DFT results

1. Sc<sub>4</sub>O<sub>3</sub>S<sub>3</sub> [R32]: DFT-PBE bulk modulus B<sub>0</sub> 115 GPa
2. Co<sub>3</sub>NiAl<sub>4</sub> [Im-3m]: DFT-PBEsol bulk modulus B<sub>0</sub> 186 GPa